Computed values

HSE predicts that Al$_2$Ag$_2$SSe$_3$ (space group C2) (ε = +3.6% along [100], all other strain components zero) has a theoretical minimum direct band gap of 2.343 eV.
r²SCAN+D3(BJ) predicts that GaAl$_3$P$_2$As$_2$ (space group Amm2) has a lowest zone-center optical phonon frequency (negative if imaginary) of 80.18 cm⁻¹, a mean electronic dielectric constant ε$_∞$ of 8.320 and a mean long-wavelength refractive index of 2.885.
mBEEF predicts that Ti$_2$ZrSe$_6$ (space group P$\bar{3}$m1) (remark: doubtful: so small a gap may close between the k-points) has a theoretical band gap of 0.06 eV.
MS-PBEl predicts that Sc$_2$Bi$_2$SrO$_7$ (space group R32) has a harmonic mean of the directional hole effective masses of 4.320 m_0.